Calculations on a Zr atom (in C5H6OZr; bonded to O and 5 C, and to 3 O of the surface) of the adsorbed product of the step (O)2Zr(C5H5)(NMe2)* + H2O → (O)2Zr(C5H5)(OH)* + HNMe2 (earlier: ZrCp(NMe2)3 binds at O-H and loses NMe2 as HNMe2, then the grafted group loses NMe2 as HNMe2 to another O-H) on hydroxylated monoclinic ZrO2(-111), with 4.5 bridging OH per nm² (coverage 0.75 per nm²) with PBEsol ΔSCF on r2SCAN+rVV10 geometries (remark: its lab check passed, but had no case like this; its calibration, in a metal, may not carry over; the product may have lower forms; less sure for a transition metal in a compound) yield a core-level Zr 3d5/2 binding energy (from the vacuum level of the adsorbate-free surface, calibrated to one measured line) of 185.58 eV.